DFT results

At the TASK on r2SCAN geometries level, GaP (F-43m) with Te on 1.56% of the P sites (3.9×10²⁰ cm⁻³) (periodic array of neutral dopants, at the undoped r2SCAN lattice, no spin-orbit coupling) (remark: the same calculation in HSE06 missed its lab check; the sampled k-points may miss some valleys) shows an optical effective mass of the undoped host with the same number of electrons added in a jellium background of 0.359 m_0 and an unscreened free-carrier plasma energy of the undoped crystal with as many electrons and a uniform neutralising background of 1.22 eV. According to r2SCAN on r2SCAN+rVV10 geometries, N-doped 2H-MoS2 (P63/mmc) with 2.08% of S sites substituted (7.7×10²⁰ cm⁻³) (bulk layered crystal, periodic array of neutral dopants, at the undoped r2SCAN+rVV10 lattice, no spin-orbit coupling) (remark: the same calculation in HSE06 missed its lab check) has a rigid-band optical mass of the undoped host at the same hole density of 0.858 m_0 and an unscreened plasma energy Ep for an equal density of holes in the frozen band structure of the undoped crystal of 1.11 eV. According to HSE06 on r2SCAN geometries, diamond:Bi (Fd-3m host, 3.12% Bi occupancy of the C sites, 5.5×10²¹ dopants per cm³) (periodic array of neutral dopants, at the undoped r2SCAN lattice, no spin-orbit coupling) (remark: this method missed its lab check; dopant states pin the Fermi level, so the carrier count is an estimate) has a Drude effective mass of the dopant-free host with as many conduction electrons, modelled with rigid bands of 0.387 m_0 and an unscreened plasma energy of the undoped host in the rigid-band approximation at the same electron concentration of 1.47 eV.